Simulation summary

an isolated Ir adatom at an Bi-alloyed A-type step edge on Ir(111) (Bi in alternate edge sites) was studied in r2SCAN+rVV10 (remark: this method missed its lab check on metal adatoms; the adatom is metastable, as it's lower once it enters or rearranges the surface; the added element's arrangement is assumed), where its E_ads(step foot) relative to the gas-phase atom (negative = exothermic) equals -6.572 eV.